Task: estimate the hybrid DFT (HSE06) result for TlMnF3 in Pm-3m.
Answer: calculated least direct gap 4.47 eV and calculated band gap with spin-orbit coupling 4.18 eV

Task: estimate the DFT (r2SCAN) result for intermetallic FeAu2 in C2/m, no. 12.
Answer: electrons per atom (filled shells, Fe 3d) 6.6, band centre from the Fermi level (filled shells, Fe 3d) -3.17 eV, electrons per atom (filled shells, Au 5d) 9.7 and band centre from the Fermi level (filled shells, Au 5d) -4.72 eV

Task: estimate the r2SCAN shifted to the HSE06 gap result for Ba3HfNb4O15 (barium hafnium niobium oxide) in P4bm, no. 100.
Answer: refractive index at long wavelengths 2.15, electronic permittivity 4.60, refractive index at 589 nm 2.21, birefringence at long wavelengths 0.013, birefringence at 589 nm 0.020 and Abbe number 25

Task: estimate the DFT (r2SCAN) result for Pd6Te (palladium telluride) in R-3m, no. 166.
Answer: states at Fermi level with spin-orbit coupling 0.68 per eV per atom

Q: What does DFT (r2SCAN) give for intermetallic Ca3RhCu in Pmmn, no. 59?
A: The colour CIELAB (L*) is 78, the colour CIELAB (a*) is 0.00, the colour CIELAB (b*) is 2 and the colour CIELAB (C*) is 2.

Q: What does DFT (r2SCAN) give for boron subphosphide in R-3m, no. 166?
A: The distance to the next valence band is 0.00 eV.

Q: What does DFT (r2SCAN) give for Y8C3Se4S in R-3m?
A: The width of hyperbolic range is 0.06 eV and the mean interband ε2 from 800 to 2500 nm is 2.7.

Task: estimate the r2SCAN+rVV10 result for AcBrCl2 in Pm, no. 6.
Answer: mean Bader basin volume (Ac) 23.1 Å³, mean Bader basin volume (Br) 34.9 Å³ and mean Bader basin volume (Cl) 28.9 Å³

Q: What does r2SCAN+rVV10 give for Sr2LaGaO (strontium lanthanum gallium oxide) in P4/mmm, no. 123?
A: The permittivity at 633 nm (ε1) is -0.12 and the permittivity at 633 nm (ε2) is 16.

Q: What does r2SCAN+U give for Mn3O2(BO3) in P2/m?
A: The bulk over shear modulus is 3.19, the longitudinal sound speed is 7.13 km/s, the transverse sound speed is 3.35 km/s, the mean sound speed is 3.78 km/s, the Debye temperature is 516 K and the minimum lattice thermal conductivity is 1.6 W/(m K).

Task: estimate the r2SCAN+rVV10 shifted to the HSE06 gap result for Cs2HgZn2Se4 (cesium mercury zinc selenide) in C2/m, no. 12.
Answer: refractive index at 589 nm (at 50° from a) 2.44, refractive index at 589 nm (at 31° from c) 2.68 and refractive index at 589 nm (along b) 2.71

Q: What does r2SCAN+rVV10 give for VSb2Se4 in C2/m, no. 12?
A: The shear modulus is 11.7 GPa, the Young's modulus is 30.6 GPa, the Poisson ratio is 0.31, the density is 5.54 g/cm³, the hydrostatic bulk modulus is 22.1 GPa and the universal anisotropy index is 10.